Simulation summary

compound & space group & theory & position of the strongest Raman peak [1/cm] & percentage share of the strongest Raman line in the spectrum's area & Raman efficiency dS/dΩ of the most intense line [×10⁻⁹ per cm per sr] & total Raman scattering efficiency S [×10⁻⁹ per cm per sr] & isotropic average of the electronic dielectric tensor \\
\hline
Ba2HfZrN4 & P4mm & r²SCAN & 715 & 27 & 620 & 2300 & 6.63 \\
SrHfSi2O7 & C2 & r²SCAN & 438 & 9 & 9.9 & 120 & 3.12 \\